* gaseous ScEt3⁻, doublet, rearranged, anion of: triethylscandium: ωB97X-D3(BJ) Sc partial atomic charge (Hirshfeld) 0.13 e, Hirshfeld Nα − Nβ for the Sc atom 0.89